compound	space group	system	functional	remark	result
4H-silicon carbide	-	Hf replacing C (Hf_C), 4H polytype, C(h) site, neutral, Hf relaxed off-site into an interstitial-vacancy-like configuration, defect concentration 1×10²⁰ cm⁻³	PBEsol (partly with r²SCAN force constants) + T-matrix and Boltzmann transport	the same calculation in r2SCAN missed its lab check; from a small supercell, whose images affect the defect strongly; rough, as it relaxed to another structure than r2SCAN's; that move may be an artifact of one k-point; rough, as its distortion may be an artifact of one k-point	⟨τ_ph-def⁻¹⟩ at 2 THz 310 ns⁻¹; ⟨τ_ph-def⁻¹⟩ at 3 THz 370 ns⁻¹; ⟨τ_ph-def⁻¹⟩ at 4 THz 210 ns⁻¹; ⟨τ_ph-def⁻¹⟩ at 6 THz 180 ns⁻¹; ⟨τ_ph-def⁻¹⟩ at 8 THz 210 ns⁻¹; ⟨τ_ph-def⁻¹⟩ at 12 THz 190 ns⁻¹
β-Ga2O3	C2/m	interstitial Fe, charge +1, 3 unpaired electrons, no free-carrier scattering, 1e20 defects/cm³	r²SCAN + T-matrix and Boltzmann transport	this method missed its lab check on dopants that give free carriers; the defect's scattering is probably a little low; leaves out scattering by the defect's spin or reorientation; rough, as an atom is too loosely held to be harmonic	⟨τ_ph-def⁻¹⟩ at 1.5 THz 15 ns⁻¹; ⟨τ_ph-def⁻¹⟩ at 2 THz 13 ns⁻¹; ⟨τ_ph-def⁻¹⟩ at 3 THz 92 ns⁻¹; ⟨τ_ph-def⁻¹⟩ at 4 THz 83 ns⁻¹; ⟨τ_ph-def⁻¹⟩ at 6 THz 95 ns⁻¹